{"compound": "tetragonal AsV", "space_group": "#109", "method": "DFT-LDA", "atomic volume [A^3/atom]": 14.3}
{"compound": "orthorhombic BiCuLa₂S₅", "space_group": "#46", "method": "r2SCAN+D4", "atomic volume [A^3/atom]": 21.7}